DFT results

## layered perovskite Sr$_2$VO$_4$, Mn-for-vanadium substitution (Mn$_{V}$), 1 in 5
DFT (PBEsol) results
density of electronic states g(E) within roughly 0.4 eV on either side of the Fermi level: 0.324 states/eV per atom
electron spin polarization in an energy window around E$_F$: 36.96 %
total magnetization of the cell: 5.418 μB
maximum local spin moment: 2.192 μB

## BSF (space group Amm2), neutral Li at an interstitial site (Li$_{i}$), 24-atom cell
HSE06+D3(BJ) results
remark: doubtful
total magnetization of the cell: 0.250 μB
maximum local spin moment: 0.035 μB

## CaLaRh$_2$ (space group P4/mmm), neutral Rh antisite on the La site (Rh$_{La}$), 32-atom cell
DFT (PBEsol) results
density of electronic states g(E) within roughly 0.4 eV on either side of the Fermi level: 0.573 states/eV per atom

## MnPtSe$_4$ (space group P2/m)
DFT-LDA results
net spin moment: 0.47 μB/atom